Relaxed structures from a DFT study of these cases, among others:
- the reaction HF(g) → HF(surface, split or whole) on AlN(10-10), with one F on each top Al and one H on each top N, after adsorbing 1.1 HF per nm²
- the removal of one surface atom as AlF3(g) on AlN(10-10), with one F on each top Al and one H on each top N, after adsorbing 1.1 HF per nm²
- the removal of one surface atom as NH3(g) on AlN(10-10), with one F on each top Al and one H on each top N, after adsorbing 1.1 HF per nm²
- the reaction HF(g) → HF(surface, split or whole) on AlN(10-10), with one F on each top Al and one H on each top N, after adsorbing 2.2 HF per nm²
- the removal of one surface atom as AlF3(g) on AlN(10-10), with one F on each top Al and one H on each top N, after adsorbing 2.2 HF per nm²
- the removal of one surface atom as NH3(g) on AlN(10-10), with one F on each top Al and one H on each top N, after adsorbing 2.2 HF per nm²
- the reaction HF(g) → HF(surface, split or whole) on AlN(10-10), with one F on each top Al and one H on each top N, after adsorbing 4.3 HF per nm²
- the removal of one surface atom as AlF3(g) on AlN(10-10), with one F on each top Al and one H on each top N, after adsorbing 4.3 HF per nm²

They can include metastable forms and reference structures, such as a clean host or a free molecule. Learned potentials proposed many of the starting structures, and made any amorphous part.

The starting surface (Al48F12H12N48), relaxed in r2SCAN+rVV10 with the first 60 atoms held:
120
Lattice="10.556 0 0 -4.6852 8.7729 0 0 0 32" pbc="T T F"
F 1.662 0.183 2
F 4.399 1.645 2
F 7.137 3.107 2
F -0.681 4.57 2
F 2.057 6.031 2
F 4.794 7.494 2
H 8.136 1.237 2.637
H 0.318 2.699 2.636
H 3.056 4.161 2.636
H 5.794 5.623 2.637
H -2.025 7.085 2.637
H 0.713 8.548 2.637
Al 1.38 0.71 3.552
N 8.307 0.917 3.597
Al 4.118 2.172 3.552
N 0.489 2.379 3.597
Al 6.856 3.635 3.552
N 3.227 3.841 3.597
Al -0.963 5.097 3.552
N 5.964 5.304 3.597
Al 1.775 6.559 3.552
N -1.854 6.766 3.597
Al 4.513 8.021 3.552
N 0.884 8.228 3.597
Al 6.636 0.751 4.45
N 3.015 0.944 4.467
Al -1.182 2.213 4.45
N 5.753 2.406 4.467
Al 1.556 3.675 4.45
N -2.065 3.868 4.467
Al 4.294 5.137 4.45
N 0.672 5.33 4.467
Al -3.524 6.599 4.45
N 3.41 6.792 4.467
Al -0.787 8.061 4.45
N -4.408 8.254 4.467
N 6.924 0.213 6.236
N -0.894 1.675 6.236
N 1.843 3.137 6.236
N 4.581 4.599 6.236
N -3.237 6.062 6.236
N -0.499 7.524 6.236
Al 0 0 6.25
Al 2.738 1.462 6.25
Al 5.476 2.924 6.25
Al -2.342 4.386 6.25
Al 0.395 5.848 6.25
Al 3.133 7.311 6.25
Al 5.278 0.001 7.14
Al 8.015 1.463 7.14
Al 0.197 2.925 7.14
Al 2.935 4.387 7.14
Al 5.673 5.849 7.14
Al -2.145 7.311 7.14
N 1.646 0.213 7.15
N 4.383 1.675 7.15
N 7.121 3.137 7.151
N -0.697 4.6 7.151
N 2.041 6.062 7.15
N 4.779 7.524 7.15
Al 1.369 0.732 8.941
N 8.292 0.944 8.93
Al 4.106 2.194 8.941
N 0.474 2.406 8.93
Al 6.844 3.656 8.941
N 3.212 3.868 8.93
Al -0.974 5.118 8.941
N 5.95 5.331 8.93
Al 1.764 6.58 8.941
N -1.868 6.793 8.93
Al 4.501 8.043 8.94
N 0.869 8.255 8.93
Al 6.647 0.731 9.83
N 3.015 0.944 9.844
Al -1.171 2.193 9.83
N 5.752 2.406 9.844
Al 1.567 3.655 9.83
N -2.066 3.868 9.844
Al 4.304 5.118 9.83
N 0.672 5.33 9.844
Al -3.514 6.58 9.83
N 3.41 6.793 9.844
Al -0.776 8.042 9.83
N -4.409 8.255 9.844
Al -0.011 0.019 11.63
N 6.924 0.212 11.613
Al 2.728 1.482 11.63
N -0.895 1.675 11.614
Al 5.466 2.944 11.629
N 1.843 3.137 11.613
Al -2.353 4.406 11.63
N 4.581 4.599 11.613
Al 0.385 5.868 11.63
N -3.237 6.061 11.614
Al 3.123 7.33 11.629
N -0.499 7.523 11.613
N 1.66 0.186 12.483
Al 8.027 1.441 12.528
N 4.398 1.648 12.482
Al 0.208 2.904 12.528
N 7.136 3.11 12.483
Al 2.946 4.366 12.528
N -0.683 4.573 12.483
Al 5.684 5.828 12.528
N 2.055 6.035 12.482
Al -2.134 7.29 12.528
N 4.793 7.497 12.483
Al 0.604 8.752 12.527
H 1.489 0.507 13.443
H 4.228 1.967 13.443
H 6.965 3.431 13.443
H -0.854 4.894 13.443
H 1.885 6.353 13.443
H 4.622 7.817 13.443
F 8.307 0.912 14.079
F 0.49 2.377 14.08
F 3.228 3.84 14.08
F 5.964 5.299 14.08
F -1.856 6.763 14.08
F 0.882 8.223 14.079

The surface at one coverage (Al48F13H13N48), relaxed in r2SCAN+rVV10 with the first 60 atoms held:
122
Lattice="10.556 0 0 -4.6852 8.7729 0 0 0 32" pbc="T T F"
F 1.662 0.183 2
F 4.399 1.645 2
F 7.137 3.107 2
F -0.681 4.57 2
F 2.057 6.031 2
F 4.794 7.494 2
H 8.136 1.237 2.637
H 0.318 2.699 2.636
H 3.056 4.161 2.636
H 5.794 5.623 2.637
H -2.025 7.085 2.637
H 0.713 8.548 2.637
Al 1.38 0.71 3.552
N 8.307 0.917 3.597
Al 4.118 2.172 3.552
N 0.489 2.379 3.597
Al 6.856 3.635 3.552
N 3.227 3.841 3.597
Al -0.963 5.097 3.552
N 5.964 5.304 3.597
Al 1.775 6.559 3.552
N -1.854 6.766 3.597
Al 4.513 8.021 3.552
N 0.884 8.228 3.597
Al 6.636 0.751 4.45
N 3.015 0.944 4.467
Al -1.182 2.213 4.45
N 5.753 2.406 4.467
Al 1.556 3.675 4.45
N -2.065 3.868 4.467
Al 4.294 5.137 4.45
N 0.672 5.33 4.467
Al -3.524 6.599 4.45
N 3.41 6.792 4.467
Al -0.787 8.061 4.45
N -4.408 8.254 4.467
N 6.924 0.213 6.236
N -0.894 1.675 6.236
N 1.843 3.137 6.236
N 4.581 4.599 6.236
N -3.237 6.062 6.236
N -0.499 7.524 6.236
Al 0 0 6.25
Al 2.738 1.462 6.25
Al 5.476 2.924 6.25
Al -2.342 4.386 6.25
Al 0.395 5.848 6.25
Al 3.133 7.311 6.25
Al 5.278 0.001 7.14
Al 8.015 1.463 7.14
Al 0.197 2.925 7.14
Al 2.935 4.387 7.14
Al 5.673 5.849 7.14
Al -2.145 7.311 7.14
N 1.646 0.213 7.15
N 4.383 1.675 7.15
N 7.121 3.137 7.151
N -0.697 4.6 7.151
N 2.041 6.062 7.15
N 4.779 7.524 7.15
Al 1.368 0.731 8.939
N 8.291 0.944 8.932
Al 4.107 2.194 8.94
N 0.473 2.405 8.93
Al 6.845 3.656 8.941
N 3.212 3.869 8.93
Al -0.975 5.118 8.941
N 5.951 5.331 8.93
Al 1.764 6.58 8.941
N -1.869 6.793 8.931
Al 4.501 8.043 8.94
N 0.87 8.255 8.931
Al 6.647 0.729 9.833
N 3.016 0.942 9.839
Al -1.173 2.195 9.831
N 5.754 2.405 9.843
Al 1.565 3.657 9.827
N -2.066 3.87 9.848
Al 4.305 5.12 9.828
N 0.671 5.331 9.84
Al -3.513 6.579 9.831
N 3.409 6.796 9.844
Al -0.775 8.039 9.83
N -4.409 8.254 9.843
Al -0.013 0.023 11.627
N 6.917 0.209 11.625
Al 2.723 1.486 11.62
N 9.655 1.675 11.615
Al 5.467 2.948 11.625
N 1.841 3.136 11.608
Al -2.349 4.407 11.638
N 4.587 4.602 11.608
Al 0.39 5.86 11.63
N -3.234 6.063 11.617
Al 3.124 7.328 11.634
N -0.496 7.519 11.617
N 1.658 0.192 12.47
Al 8.024 1.443 12.532
N 4.393 1.656 12.47
Al 0.209 2.903 12.53
N 7.134 3.111 12.485
Al 2.951 4.361 12.517
N -0.681 4.571 12.486
Al 5.685 5.829 12.528
N 2.065 6.028 12.467
Al -2.138 7.299 12.523
N 4.795 7.499 12.483
Al 0.59 8.762 12.519
H 1.49 0.511 13.431
H 4.218 1.978 13.429
H 6.96 3.432 13.445
H 4.625 7.816 13.444
H -0.795 4.886 13.458
H 1.88 6.248 13.454
F 8.275 0.9 14.084
F 0.488 2.345 14.07
F 3.249 3.823 14.061
F 5.975 5.305 14.079
F -1.861 6.854 14.102
F 0.766 8.301 14.126
H 0.374 6.792 14.924
F 0.599 5.88 14.956

The surface at one coverage (Al48F14H14N48), relaxed in r2SCAN+rVV10 with the first 60 atoms held:
124
Lattice="10.556 0 0 -4.6852 8.7729 0 0 0 32" pbc="T T F"
F 1.662 0.183 2
F 4.399 1.645 2
F 7.137 3.107 2
F -0.681 4.57 2
F 2.057 6.031 2
F 4.794 7.494 2
H 8.136 1.237 2.637
H 0.318 2.699 2.636
H 3.056 4.161 2.636
H 5.794 5.623 2.637
H -2.025 7.085 2.637
H 0.713 8.548 2.637
Al 1.38 0.71 3.552
N 8.307 0.917 3.597
Al 4.118 2.172 3.552
N 0.489 2.379 3.597
Al 6.856 3.635 3.552
N 3.227 3.841 3.597
Al -0.963 5.097 3.552
N 5.964 5.304 3.597
Al 1.775 6.559 3.552
N -1.854 6.766 3.597
Al 4.513 8.021 3.552
N 0.884 8.228 3.597
Al 6.636 0.751 4.45
N 3.015 0.944 4.467
Al -1.182 2.213 4.45
N 5.753 2.406 4.467
Al 1.556 3.675 4.45
N -2.065 3.868 4.467
Al 4.294 5.137 4.45
N 0.672 5.33 4.467
Al -3.524 6.599 4.45
N 3.41 6.792 4.467
Al -0.787 8.061 4.45
N -4.408 8.254 4.467
N 6.924 0.213 6.236
N -0.894 1.675 6.236
N 1.843 3.137 6.236
N 4.581 4.599 6.236
N -3.237 6.062 6.236
N -0.499 7.524 6.236
Al 0 0 6.25
Al 2.738 1.462 6.25
Al 5.476 2.924 6.25
Al -2.342 4.386 6.25
Al 0.395 5.848 6.25
Al 3.133 7.311 6.25
Al 5.278 0.001 7.14
Al 8.015 1.463 7.14
Al 0.197 2.925 7.14
Al 2.935 4.387 7.14
Al 5.673 5.849 7.14
Al -2.145 7.311 7.14
N 1.646 0.213 7.15
N 4.383 1.675 7.15
N 7.121 3.137 7.151
N -0.697 4.6 7.151
N 2.041 6.062 7.15
N 4.779 7.524 7.15
Al 1.369 0.727 8.934
N 8.291 0.946 8.934
Al 4.104 2.196 8.932
N 0.471 2.401 8.934
Al 6.857 3.667 8.942
N 3.214 3.866 8.931
N 5.946 5.328 8.935
Al 1.757 6.576 8.944
N -1.879 6.79 8.913
Al 4.508 8.043 8.939
N 0.87 8.256 8.927
Al -0.97 5.127 8.951
Al 6.636 0.733 9.806
N 3.018 0.946 9.829
Al -1.177 2.202 9.833
N 5.753 2.412 9.848
Al 1.563 3.66 9.829
Al 4.298 5.119 9.827
N 0.679 5.323 9.845
Al -3.504 6.568 9.84
N 3.416 6.794 9.835
N -4.402 8.253 9.85
N -2.066 3.877 9.871
Al -0.771 8.022 9.858
Al -0.008 0.028 11.626
N 6.978 0.235 11.595
Al 2.706 1.451 11.582
N 9.648 1.678 11.621
Al 5.508 3.001 11.594
N 1.86 3.111 11.615
N 4.561 4.588 11.631
N 7.29 6.037 11.635
Al 3.127 7.316 11.615
N -0.572 7.474 11.568
Al -2.299 4.414 11.689
Al 0.351 5.91 11.65
H 6.065 0.052 12.035
F 4.331 1.821 12.294
N 2.064 6.051 12.445
N 1.679 0.19 12.488
Al 0.198 2.929 12.506
N 7.115 3.108 12.52
Al 2.912 4.384 12.528
Al 5.664 5.836 12.539
Al -2.117 7.298 12.458
N 4.793 7.512 12.469
Al 8.033 1.461 12.57
N -0.653 4.591 12.598
H 1.482 0.533 13.433
H 1.817 6.346 13.399
H 4.607 7.816 13.431
H 7.002 3.446 13.486
F 0.482 2.219 14.013
F 8.262 0.875 14.113
F 2.99 3.901 14.132
F 5.79 5.357 14.124
F -2.011 6.673 14.07
Al -0.824 5.191 14.421
F 0.343 6.446 14.594
F -2.159 4.334 15.006
H 1.317 4.049 15.367
N 0.362 4.173 15.706
H -0.006 3.249 15.905
H 0.423 4.695 16.575

The surface at one coverage (Al48F16H16N48), relaxed in r2SCAN+rVV10 with the first 60 atoms held:
128
Lattice="10.556 0 0 -4.6852 8.7729 0 0 0 32" pbc="T T F"
F 1.662 0.183 2
F 4.399 1.645 2
F 7.137 3.107 2
F -0.681 4.57 2
F 2.057 6.031 2
F 4.794 7.494 2
H 8.136 1.237 2.637
H 0.318 2.699 2.636
H 3.056 4.161 2.636
H 5.794 5.623 2.637
H -2.025 7.085 2.637
H 0.713 8.548 2.637
Al 1.38 0.71 3.552
N 8.307 0.917 3.597
Al 4.118 2.172 3.552
N 0.489 2.379 3.597
Al 6.856 3.635 3.552
N 3.227 3.841 3.597
Al -0.963 5.097 3.552
N 5.964 5.304 3.597
Al 1.775 6.559 3.552
N -1.854 6.766 3.597
Al 4.513 8.021 3.552
N 0.884 8.228 3.597
Al 6.636 0.751 4.45
N 3.015 0.944 4.467
Al -1.182 2.213 4.45
N 5.753 2.406 4.467
Al 1.556 3.675 4.45
N -2.065 3.868 4.467
Al 4.294 5.137 4.45
N 0.672 5.33 4.467
Al -3.524 6.599 4.45
N 3.41 6.792 4.467
Al -0.787 8.061 4.45
N -4.408 8.254 4.467
N 6.924 0.213 6.236
N -0.894 1.675 6.236
N 1.843 3.137 6.236
N 4.581 4.599 6.236
N -3.237 6.062 6.236
N -0.499 7.524 6.236
Al 0 0 6.25
Al 2.738 1.462 6.25
Al 5.476 2.924 6.25
Al -2.342 4.386 6.25
Al 0.395 5.848 6.25
Al 3.133 7.311 6.25
Al 5.278 0.001 7.14
Al 8.015 1.463 7.14
Al 0.197 2.925 7.14
Al 2.935 4.387 7.14
Al 5.673 5.849 7.14
Al -2.145 7.311 7.14
N 1.646 0.213 7.15
N 4.383 1.675 7.15
N 7.121 3.137 7.151
N -0.697 4.6 7.151
N 2.041 6.062 7.15
N 4.779 7.524 7.15
Al 1.354 0.728 8.934
N 8.298 0.952 8.914
Al 4.11 2.197 8.931
N 0.468 2.405 8.94
Al 6.852 3.66 8.935
N 3.212 3.865 8.932
Al -0.978 5.114 8.943
N 5.959 5.336 8.939
Al 1.768 6.583 8.941
N -1.87 6.792 8.935
Al 4.49 8.045 8.944
N 0.867 8.253 8.925
N 3.012 0.94 9.836
N 5.753 2.412 9.819
Al 1.564 3.658 9.823
Al 4.306 5.121 9.829
N 0.67 5.325 9.838
N 3.412 6.781 9.84
Al -0.77 8.043 9.808
Al 6.654 0.722 9.856
Al 9.37 2.186 9.852
N -2.07 3.875 9.866
Al -3.509 6.585 9.853
N 6.142 8.257 9.853
Al 10.509 0.027 11.631
N 6.975 0.246 11.565
Al 2.668 1.478 11.578
Al 5.523 2.949 11.576
N 1.854 3.139 11.624
N 4.604 4.574 11.616
Al 0.411 5.843 11.626
Al 3.078 7.392 11.621
N -0.543 7.469 11.598
N -0.9 1.69 11.651
Al -2.347 4.412 11.66
N -3.212 6.088 11.659
H 0.104 8.143 12.032
F 4.293 1.828 12.231
N 1.639 0.214 12.478
Al 7.965 1.408 12.529
Al 0.206 2.904 12.543
N 7.121 3.117 12.503
Al 2.96 4.386 12.504
N -0.67 4.572 12.495
Al 5.682 5.839 12.526
N 2.075 6.03 12.452
N 4.783 7.491 12.479
Al -2.131 7.347 12.599
H 1.496 0.58 13.426
H 1.837 6.298 13.416
H 4.616 7.791 13.444
H 6.902 3.4 13.465
H -0.774 4.888 13.465
F 3.861 0.047 14.033
F 8.172 0.894 14.126
F 0.52 2.397 14.101
F 3.249 3.898 14.098
F 5.906 5.369 14.109
F -1.935 6.699 14.182
H 4.498 3.201 14.701
F 0.542 6.416 14.729
F 5.275 2.676 14.878
Al -0.452 7.684 15.256
H 6.549 0.089 15.356
N 5.716 0.055 15.945
H 5.401 1.025 15.988
F -1.329 7.585 16.652
H 1.332 8.561 16.877

The surface at one coverage (Al48F18H18N48), relaxed in r2SCAN+rVV10 with the first 60 atoms held:
132
Lattice="10.556 0 0 -4.6852 8.7729 0 0 0 32" pbc="T T F"
F 1.662 0.183 2
F 4.399 1.645 2
F 7.137 3.107 2
F -0.681 4.57 2
F 2.057 6.031 2
F 4.794 7.494 2
H 8.136 1.237 2.637
H 0.318 2.699 2.636
H 3.056 4.161 2.636
H 5.794 5.623 2.637
H -2.025 7.085 2.637
H 0.713 8.548 2.637
Al 1.38 0.71 3.552
N 8.307 0.917 3.597
Al 4.118 2.172 3.552
N 0.489 2.379 3.597
Al 6.856 3.635 3.552
N 3.227 3.841 3.597
Al -0.963 5.097 3.552
N 5.964 5.304 3.597
Al 1.775 6.559 3.552
N -1.854 6.766 3.597
Al 4.513 8.021 3.552
N 0.884 8.228 3.597
Al 6.636 0.751 4.45
N 3.015 0.944 4.467
Al -1.182 2.213 4.45
N 5.753 2.406 4.467
Al 1.556 3.675 4.45
N -2.065 3.868 4.467
Al 4.294 5.137 4.45
N 0.672 5.33 4.467
Al -3.524 6.599 4.45
N 3.41 6.792 4.467
Al -0.787 8.061 4.45
N -4.408 8.254 4.467
N 6.924 0.213 6.236
N -0.894 1.675 6.236
N 1.843 3.137 6.236
N 4.581 4.599 6.236
N -3.237 6.062 6.236
N -0.499 7.524 6.236
Al 0 0 6.25
Al 2.738 1.462 6.25
Al 5.476 2.924 6.25
Al -2.342 4.386 6.25
Al 0.395 5.848 6.25
Al 3.133 7.311 6.25
Al 5.278 0.001 7.14
Al 8.015 1.463 7.14
Al 0.197 2.925 7.14
Al 2.935 4.387 7.14
Al 5.673 5.849 7.14
Al -2.145 7.311 7.14
N 1.646 0.213 7.15
N 4.383 1.675 7.15
N 7.121 3.137 7.151
N -0.697 4.6 7.151
N 2.041 6.062 7.15
N 4.779 7.524 7.15
Al 1.384 0.737 8.937
N 8.289 0.957 8.94
Al 4.096 2.192 8.938
N 0.482 2.407 8.928
Al 6.836 3.662 8.937
N 3.213 3.869 8.928
Al -0.966 5.118 8.937
N 5.943 5.334 8.934
Al 1.752 6.57 8.94
N -1.867 6.788 8.934
Al 4.495 8.055 8.933
N 0.872 8.252 8.936
Al 6.641 0.742 9.819
N 3.033 0.939 9.832
Al -1.158 2.21 9.825
N 8.485 3.866 9.833
Al 4.286 5.131 9.818
Al -3.526 6.601 9.811
N 3.405 6.801 9.832
N 6.135 8.262 9.815
N 5.749 2.412 9.854
Al 1.582 3.632 9.873
N 0.672 5.315 9.85
Al -0.777 8.038 9.85
Al 0.11 0.095 11.589
N 6.865 0.129 11.592
N -0.763 1.749 11.595
Al 5.361 2.944 11.602
N 1.873 3.084 11.622
Al -2.309 4.416 11.588
N 4.454 4.555 11.584
Al 0.377 5.832 11.643
N -3.144 6.068 11.572
Al 3.091 7.271 11.602
N -0.487 7.496 11.634
Al 2.697 1.412 11.663
H 7.381 0.752 12.221
H 8.981 1.643 12.206
H 4.966 5.155 12.235
H 6.605 6.002 12.196
F 4.71 7.723 12.223
F 6.999 3.312 12.268
N 1.652 0.164 12.474
N 4.43 1.616 12.491
N -0.72 4.535 12.502
N 2.057 6.021 12.474
Al -2.143 7.367 12.57
Al 0.571 8.712 12.568
Al 0.333 2.953 12.752
Al 2.818 4.287 12.774
H 4.262 1.966 13.441
H -0.896 4.941 13.43
H 1.906 6.372 13.426
F 8.052 1.195 13.9
F 1.424 3.848 13.935
F 5.973 5.883 13.929
F 3.907 3.915 14.035
F -1.805 6.731 14.085
F -0.231 2.073 14.173
F 0.897 8.273 14.15
F 3.524 6.86 14.557
H -4.108 8.661 14.616
Al 5.091 6.655 15.142
Al 9.111 1.117 15.258
N 5.718 8.45 15.306
H 2.278 8.518 15.64
H -4.352 8.508 16.202
N 7.645 0.15 16.284
F 9.204 2.28 16.45
F 5.112 6.041 16.676
H 7.171 0.85 16.848
H 3.241 8.182 16.919

The surface at one coverage (Al48F20H20N48), relaxed in r2SCAN+rVV10 with the first 60 atoms held:
136
Lattice="10.556 0 0 -4.6852 8.7729 0 0 0 32" pbc="T T F"
F 1.662 0.183 2
F 4.399 1.645 2
F 7.137 3.107 2
F -0.681 4.57 2
F 2.057 6.031 2
F 4.794 7.494 2
H 8.136 1.237 2.637
H 0.318 2.699 2.636
H 3.056 4.161 2.636
H 5.794 5.623 2.637
H -2.025 7.085 2.637
H 0.713 8.548 2.637
Al 1.38 0.71 3.552
N 8.307 0.917 3.597
Al 4.118 2.172 3.552
N 0.489 2.379 3.597
Al 6.856 3.635 3.552
N 3.227 3.841 3.597
Al -0.963 5.097 3.552
N 5.964 5.304 3.597
Al 1.775 6.559 3.552
N -1.854 6.766 3.597
Al 4.513 8.021 3.552
N 0.884 8.228 3.597
Al 6.636 0.751 4.45
N 3.015 0.944 4.467
Al -1.182 2.213 4.45
N 5.753 2.406 4.467
Al 1.556 3.675 4.45
N -2.065 3.868 4.467
Al 4.294 5.137 4.45
N 0.672 5.33 4.467
Al -3.524 6.599 4.45
N 3.41 6.792 4.467
Al -0.787 8.061 4.45
N -4.408 8.254 4.467
N 6.924 0.213 6.236
N -0.894 1.675 6.236
N 1.843 3.137 6.236
N 4.581 4.599 6.236
N -3.237 6.062 6.236
N -0.499 7.524 6.236
Al 0 0 6.25
Al 2.738 1.462 6.25
Al 5.476 2.924 6.25
Al -2.342 4.386 6.25
Al 0.395 5.848 6.25
Al 3.133 7.311 6.25
Al 5.278 0.001 7.14
Al 8.015 1.463 7.14
Al 0.197 2.925 7.14
Al 2.935 4.387 7.14
Al 5.673 5.849 7.14
Al -2.145 7.311 7.14
N 1.646 0.213 7.15
N 4.383 1.675 7.15
N 7.121 3.137 7.151
N -0.697 4.6 7.151
N 2.041 6.062 7.15
N 4.779 7.524 7.15
Al 1.379 0.737 8.938
N 8.283 0.958 8.941
Al 4.096 2.188 8.939
N 0.48 2.404 8.929
Al 6.834 3.671 8.936
N 3.211 3.863 8.929
Al -0.962 5.121 8.934
N 5.944 5.346 8.941
Al 1.755 6.572 8.934
N -1.861 6.79 8.922
Al 4.495 8.059 8.936
N 0.868 8.248 8.922
Al 6.619 0.744 9.818
Al -1.169 2.217 9.827
N 5.743 2.421 9.844
N -2.072 3.879 9.832
Al 4.283 5.129 9.827
N 0.687 5.302 9.845
Al -3.509 6.61 9.818
N 3.404 6.804 9.832
N -4.416 8.271 9.843
N 3.026 0.922 9.853
Al 1.584 3.623 9.873
Al -0.762 8.015 9.856
Al 0.038 0.092 11.601
N 6.775 0.137 11.569
Al 2.748 1.444 11.648
N -0.769 1.757 11.586
Al 5.378 2.944 11.601
N 1.876 3.075 11.637
Al -2.306 4.467 11.578
N 4.443 4.541 11.586
Al 0.41 5.821 11.63
N -3.091 6.143 11.569
Al 3.046 7.326 11.578
N -0.462 7.454 11.608
H 7.294 0.769 12.188
H 8.991 1.672 12.226
F 6.988 3.393 12.249
H 4.956 5.155 12.226
H 6.65 6.063 12.188
F 4.641 7.776 12.249
N 1.645 0.145 12.509
N 4.44 1.638 12.509
N -0.71 4.539 12.497
N 2.098 6.039 12.498
Al -2.006 7.347 12.727
Al 0.485 8.678 12.727
Al 0.333 2.959 12.769
Al 2.831 4.293 12.769
H -0.882 4.891 13.444
H 1.901 6.377 13.444
H 1.449 0.489 13.459
H 4.264 1.992 13.459
F 7.916 1.435 13.721
F 5.752 5.915 13.721
F 1.404 3.96 13.927
F -0.865 8.208 13.913
F 0.067 1.896 14.081
F 3.862 3.923 14.081
F -2.374 6.283 14.081
F 1.575 8.392 14.081
Al 7.329 0.815 15.219
Al 6.593 6.06 15.219
F 5.902 1.53 15.724
H 9.463 2.027 15.718
H 4.4 4.96 15.721
F -3.764 7.644 15.721
F 7.382 4.706 15.863
F 3.331 8.18 15.862
H 8.197 3.003 16.148
H 4.292 6.555 16.147
N 8.555 2.044 16.186
N 4.89 5.725 16.187
H 8.707 1.806 17.16
H 5.004 5.47 17.161
